Formula; Space group; System; Functional; Remark; Result
Ti2Ni-type Hf2Rh; -; Ta atom occupying a Hf lattice site (6-fold site), 1 in every 16 substituted; PBEsol+DMFT; -; "maximum PM-phase persistent d-shell moment 0.058 μ_B; instantaneous d-shell moment (maximum over sites) 1.248 μ_B"
Mo6Nb; R-3, No. 148; neutral interstitial O atom, supercell of 35 atoms; PBEsol; -; density of states N(E) averaged over approximately E_F ± 0.4 eV 0.603 states/eV per atom
InMnF3; Ama2; (010) surface, 13.5 Å film; r²SCAN; not the ground state; CBM depth below vacuum 2.42 eV
Cu3Ir4Pd; C222, No. 21; -; PBEsol; -; "aggregate compressional wave velocity V_P 5.000 km s⁻¹; transverse elastic wave velocity in the polycrystal 2.515 km s⁻¹; Debye characteristic temperature from elastic data 355.4 K"
Co8MoNbTa2; P3m1, No. 156; -; r²SCAN; -; "density of states N(E) averaged over approximately E_F ± 0.4 eV 1.184 states/eV per atom; spin polarisation of the electronic states near the Fermi level -20.93 %; largest local spin magnetic moment μ_spin 1.689 μ_B"
CaYAuSn; F-43m; -; WC; -; density of states N(E) averaged over approximately E_F ± 0.4 eV 0.426 states/eV per atom
PbSSeSn; P2/m, No. 10; neutral Se on the Sn site (next to 4 S and 2 Se), relative to the pure elements, supercell of 32 atoms; HSE06; doubtful: it includes the strain energy of another functional's geometry; E_form 2.59 eV
FeIn5Y; P4/mmm, No. 123; neutral Y on the In site (12-fold site), supercell of 28 atoms; r²SCAN; -; "average nearest-neighbor outward relaxation at the defect site 0.015 Å; largest host-atom relaxation distance 0.139 Å"